1. LaAlSi (lanthanum aluminum silicide) (P4/nmm, #129), (001) surface plane: r2SCAN workfunction 2.66 eV
2. BaSrHgF$_6$ (barium strontium mercury fluoride) (P3m1, #156): r2SCAN magnetic moment 0.00 μ_B/atom
3. RbPd2As2 (I4/mmm): r2SCAN magnetic moment 0.00 μ_B/atom
4. MoP$_2$ (molybdenum phosphide) (C2/m, #12), (20$\bar{1}$) surface plane: r2SCAN surface formation energy 1.17 J/m2